Simulation summary

Crystal, Symmetry, System, Theory, Remark, Result
Pd3In, "Pm-3m, cubic", -, GGA-PBEsol, -, density of states within about 0.2 eV of the Fermi level 0.826 states/eV per atom; mean Fermi velocity 3.515 10⁵ m/s
EuAgAl3, "I4mm, tetragonal", -, HSE, -, density of states within about 0.2 eV of the Fermi level 0.354 states/eV per atom; spin polarisation near the Fermi level 6.17 %; shear modulus (Hill average) 37.70 GPa; Young's modulus (Hill average) 94.35 GPa; elastic constant C11 118.2 GPa; elastic constant C12 18.55 GPa
ScNi2Sb, "Fm-3m, cubic", -, LDA, -, density of states within about 0.2 eV of the Fermi level 0.466 states/eV per atom; mean Fermi velocity 3.815 10⁵ m/s
Ti3Ga, "I4/mmm, tetragonal", -, GGA-PBEsol, -, density of states within about 0.2 eV of the Fermi level 0.939 states/eV per atom; mean Fermi velocity 2.550 10⁵ m/s
IrAuCu4, "Pmmm, orthorhombic", -, HSE, -, density of states within about 0.2 eV of the Fermi level 0.360 states/eV per atom
BaAg2PbSi, I4mm, -, LDA, -, density of states within about 0.2 eV of the Fermi level 0.374 states/eV per atom
NbCu7, "Fm-3m, cubic", cell parameters taken from NbCo7, r²SCAN, -, density of states within about 0.2 eV of the Fermi level 0.904 states/eV per atom
Ni2AuIn2, "P3m1, trigonal", P = 8 GPa, MVS, -, density of states within about 0.2 eV of the Fermi level 0.487 states/eV per atom
InGa2, I4/mmm, -, HSE, "doubtful: the k-mesh, or the interpolation on it, may be too coarse", density of states within about 0.2 eV of the Fermi level 0.310 states/eV per atom; mean Fermi velocity 13.26 10⁵ m/s
Ti3NiS6, R-3, +3% uniaxial strain along [1-100], r²SCAN, -, "density of states within about 0.2 eV of the Fermi level 0.349 states/eV per atom; energy relative to the unstrained cell 6.402 meV/atom; uniaxial stress, positive in tension 4.166 GPa"
B2 PdAl, "Pm-3m, cubic", uniaxially strained by +0.5% along [111], HISS, -, "density of states within about 0.2 eV of the Fermi level 0.244 states/eV per atom; mean Fermi velocity 13.44 10⁵ m/s; energy relative to the unstrained cell 0.220 meV/atom; uniaxial stress, positive in tension 0.877 GPa"
Pt5Cu, "P-62m, hexagonal", -, LDA, -, density of states within about 0.2 eV of the Fermi level 1.579 states/eV per atom